With HSE06, we obtain for HfTaCoSi₂ (No. 119) a density of electronic states g(E) within roughly 0.2 eV on either side of the Fermi level of 0.391 states/eV per atom, a spin polarization ratio near the Fermi energy of 30.94 % and a largest single-site spin moment (m_max) of 1.924 μ_B.